Simulation summary

Ag2Ga2Te3S (space group C2), Sn atom occupying a Te lattice site (Sn_Te) / the study of a defect (r2SCAN+rVV10, against HSE06's band edges) / defect's formation energy in mid-gap, under the growth that favours it 1.81 eV / defect's formation energy in mid-gap on its cheapest site, under the growth that favours it 1.81 eV
lead magnesium oxide (Pb2MgO5) (space group Cmcm), Bi atom occupying a Pb lattice site (Bi_Pb) / the study of a defect (r2SCAN, against HSE06's band edges) / defect's formation energy in mid-gap, under the growth that favours it -0.71 eV / defect's formation energy in mid-gap on its cheapest site, under the growth that favours it -0.71 eV
lead sulfide (PbS3) (space group P2_1/m), Na in an interstitial position (Na_i) / the study of a defect (r2SCAN+rVV10, against HSE06's band edges, with one trapped carrier's self-interaction removed) / defect's formation energy in mid-gap, under the growth that favours it 0.71 eV / interstitial's formation energy in mid-gap, from its element -1.44 eV
Ag6SiO4(SO4) (space group I41/amd), As on S's site / the study of a defect (r2SCAN, against HSE06's band edges) / defect's formation energy in mid-gap, under the growth that favours it 0.66 eV / defect's formation energy in mid-gap on its cheapest site, under the growth that favours it 0.66 eV